Calculated properties

V2TeSe3 (space group P-3m1); HSEsol (remark: doubtful: it includes the strain energy of another functional's geometry); energy of mixing from VTe2 and VSe2 in the P-3m1 structure: -2.302 meV/atom
ordered VTe1.75Se0.25 (space group No. 156); HSEsol (remark: doubtful: it includes the strain energy of another functional's geometry); energy of mixing from VTe2 and VSe2 in the P-3m1 structure: -10.09 meV/atom